Computed values

MgNbCu2 (Fm-3m) by AM05 => near-Fermi-level density of states (DOS, window half-width ≈ 0.2 eV) 0.551 states/eV per atom, ⟨v_F⟩ 4.210 10⁵ m/s